Calculated properties

2H-tungsten diselenide (P6₃/mmc, no. 194), Niᵢ center
functional: r²SCAN+rVV10 with HSE06 band edges
remark: further charges may be stable
zero-phonon energy for electron capture at a centre of charge +1: 1.34 eV
relaxation energy E_rel (electron capture, initial charge +1): 0.03 eV
emission peak energy for radiative electron capture in charge state +1: 1.32 eV
free-to-bound emission linewidth at room temperature (electron capture in charge state +1): 0.09 eV